First-principles data

According to PBEsol+DMFT, TiCo15Al16 (Fm-3m) has a largest lasting moment of a d shell in the paramagnet of 0.340 μB and a largest instantaneous moment of a d shell of 1.644 μB.
At the PBEsol+DMFT level, a (110) slab of MoMnFeAl (F-43m) (8.2 Å slab) shows a largest lasting moment of a d shell in the paramagnet of 2.571 μB and a largest instantaneous moment of a d shell of 3.014 μB.
According to PBEsol+DMFT, Ir substituting for Si (IrSi) in CaF2-type nickel disilicide (site fraction 1/16) has a largest lasting moment of a d shell in the paramagnet of 0.038 μB and a largest instantaneous moment of a d shell of 0.983 μB.
According to PBEsol+DMFT, Mo substituting for Fe (MoFe) in L12 Ni3Fe (11.1% Mo substitution) has a largest lasting moment of a d shell in the paramagnet of 2.580 μB and a largest instantaneous moment of a d shell of 2.781 μB.
At the PBEsol+DMFT level, palladium monoselenide (P42/mmc) shows a largest lasting moment of a d shell in the paramagnet of 0.000 μB and a largest instantaneous moment of a d shell of 0.814 μB.
According to PBEsol+DMFT, Zn substituting for Al (ZnAl) in AuCu2AlS4 (I-42m) (site fraction 1/4) has a largest lasting moment of a d shell in the paramagnet of 0.020 μB and a largest instantaneous moment of a d shell of 0.429 μB.
According to PBEsol+DMFT, TiMnO4 (P2/c) (remark: not the ground state) has a largest lasting moment of a d shell in the paramagnet of 2.917 μB and a largest instantaneous moment of a d shell of 3.118 μB.
According to PBEsol+DMFT, the (100) surface of SrNiSiN (P4/nmm) (7.5 Å film) has a largest lasting moment of a d shell in the paramagnet of 0.000 μB, a largest instantaneous moment of a d shell of 0.705 μB and a mass enhancement of the quasiparticles of 1.009.